DFT results

| compound | symmetry | case | method | remark | result |
|---|---|---|---|---|---|
| ordered Mg0.5Zn0.5O | P4/mmm | - | DFT (PBE) | - | E_f -2.0 eV atom⁻¹ |
| V2Cl(001) | C222 | 11.5 Å film | DFT-LDA | - | work function Φ 4.9 eV |
| Hf3ZrTi2N6 | P-1 | Ti_Hf[0] (site 1 of 2), 24-atom cell | r2SCAN meta-GGA | - | average outward breathing displacement of the defect's nearest neighbours -0.024 Å; largest atomic shift in the host crystal 0.052 Å |
| normal spinel Mg2SnO4 | Fd-3m | - | rigid-ion Morse (force field) | - | bulk elastic modulus 148 GPa |
| calcium magnesium silicide (CaMgSi) | Pnma | (001) face, 4.1 Å film | DFT (PBE) | - | ionisation energy 2.7 eV |
| CuSnO2 | P4mm | nanosheet, 2 layers | DFT-LDA | doubtful | electronic DOS in a window of about ±0.2 eV centered on the Fermi energy 0.275 states/eV per atom |
| Ruddlesden–Popper Cs2CdCl4 | I4/mmm | (100) surface, 5.4 Å film | HSE06 hybrid DFT | - | electron affinity (EA) 2.1 eV |
| orthorhombic nickel monogermanide | - | - | PBEsol+SOC | - | electronic DOS in a window of about ±0.2 eV centered on the Fermi energy 0.288 states/eV per atom |
| Sr2CrO4Cl | Pbcm | - | r2SCAN meta-GGA | - | theoretical max. energy gap near E_F 2.225 eV; theoretical occupied-unoccupied gap 0.294 eV |
| columbium (Nb) | - | (001) face, 6.6 Å film | r2SCAN meta-GGA | - | electronic DOS in a window of about ±0.2 eV centered on the Fermi energy 1.616 states/eV per atom |
| rock salt magnesium monosulfide(001) | - | 10.4 Å film | DFT (PBEsol) | - | ionisation energy 5.6 eV |
| zirconium(III) nitride (ZrN) | P6_3/mmc | - | DFT (PBE) | - | electronic DOS in a window of about ±0.4 eV centered on the Fermi energy 0.257 states/eV per atom |
| MnRuP2 | Pmn2_1 | - | MACE-MPA-0 (machine-learned potential) | - | Voigt–Reuss–Hill shear modulus 104.1 GPa; Hill Young's modulus E_H 264.0 GPa; Poisson's ratio (Voigt–Reuss–Hill average) 0.268; longitudinal sound speed in the polycrystalline material 6.726 km s⁻¹; v_t (polycrystal) 3.788 km s⁻¹; θ_D from elastic constants 541.1 K |
| half-Heusler ScPtSb | F-43m | - | DFT (PBEsol) | - | Poisson's ratio (Voigt–Reuss–Hill average) 0.297; longitudinal sound speed in the polycrystalline material 4.617 km s⁻¹; v_t (polycrystal) 2.482 km s⁻¹; θ_D from elastic constants 299.2 K |
| Sn2SSe | P21/m | - | DFT-LDA | - | average electron effective mass 0.18 m_e |
| LaHg | P4/mmm | Zn_Hg, under +3% of biaxial strain in the (001) plane, 1 in 16 | DFT (PBEsol) | - | electronic DOS in a window of about ±0.4 eV centered on the Fermi energy 1.128 states/eV per atom |